YCuOTe (space group P4/nmm) / DFT-r2SCAN / splitting of the top two valence bands: 0.00 eV
CaBiSbO6 (space group P-31c) / DFT-r2SCAN / splitting of the top two valence bands: 0.00 eV
CsCuPo (space group C2/m) / r2SCAN+rVV10 / splitting of the top two valence bands: 0.77 eV
C5H6AgClN2O4 (space group P-1) / r2SCAN+rVV10 / splitting of the top two valence bands: 0.21 eV
RbLiPbF6 (space group P-31c) / DFT-r2SCAN / splitting of the top two valence bands: 0.00 eV
Na2Nb2(P2O7)3 (space group P63/m) / DFT-r2SCAN / splitting of the top two valence bands: 0.00 eV
C12H15NO2 (space group P21) / r2SCAN+rVV10 / splitting of the top two valence bands: 0.00 eV
C16H8O3 (space group P-1) / r2SCAN+rVV10 / splitting of the top two valence bands: 0.00 eV
Bi3NF6 (space group Pbcm) / DFT-r2SCAN / splitting of the top two valence bands: 0.00 eV
C9H8BrNO2 (space group P-1) / r2SCAN+rVV10 / splitting of the top two valence bands: 0.27 eV
K2NaScBi2 (space group Ibam) / r2SCAN+rVV10 / splitting of the top two valence bands: 0.63 eV
BiCuP2Se6 (space group P-31c) / r2SCAN+rVV10 / splitting of the top two valence bands: 0.00 eV
sodium tetrafluoroscandate (space group P31) / DFT-r2SCAN / splitting of the top two valence bands: 0.00 eV
RbV2IO8 (space group C2/m) / DFT-r2SCAN / splitting of the top two valence bands: 1.19 eV
Cs3SnPSe7 (space group P-1) / r2SCAN+rVV10 / splitting of the top two valence bands: 0.01 eV
KPaSe2S (space group P4/mmm) / r2SCAN+rVV10 / splitting of the top two valence bands: 0.11 eV
Tl3SbS3 (space group R3m) / r2SCAN+rVV10 / splitting of the top two valence bands: 0.00 eV
holmium gallium garnet (HoGG) / DFT-r2SCAN / splitting of the top two valence bands: 0.00 eV
austinite (calcium zinc arsenate hydroxide) / DFT-r2SCAN / splitting of the top two valence bands: 0.00 eV
RbSnAs (space group P63mc) / r2SCAN+rVV10 / splitting of the top two valence bands: 0.76 eV
lutetium oxyselenide (space group P-3m1) / DFT-r2SCAN / splitting of the top two valence bands: 0.00 eV
LiTbTe2 (space group P-3m1) / r2SCAN+rVV10 / splitting of the top two valence bands: 0.00 eV
C11H8ClN3O (space group P-1) / r2SCAN+rVV10 / splitting of the top two valence bands: 0.21 eV
RaGeTeO6 (space group P-6c2) / DFT-r2SCAN / splitting of the top two valence bands: 0.10 eV
K2Ca2BiP (space group P4mm) / r2SCAN+rVV10 / splitting of the top two valence bands: 0.00 eV
AgTa2F11 (space group Ibam) / DFT-r2SCAN / splitting of the top two valence bands: 0.00 eV
Mg2HgZn2Se5 (space group I-4m2) / r2SCAN+rVV10 / splitting of the top two valence bands: 0.00 eV
Cu3MgScSe4 (space group P-43m) / DFT-r2SCAN / splitting of the top two valence bands: 0.00 eV
C9H14AgN5S3 (space group P63/m) / r2SCAN+rVV10 / splitting of the top two valence bands: 0.00 eV
C2H9N4O4PS (space group P-1) / r2SCAN+rVV10 / splitting of the top two valence bands: 0.10 eV
Ba2PbAs2O6 (space group R-3m) / DFT-r2SCAN / splitting of the top two valence bands: 0.23 eV
Na7O2(PO4) (space group Ibam) / DFT-r2SCAN / splitting of the top two valence bands: 0.00 eV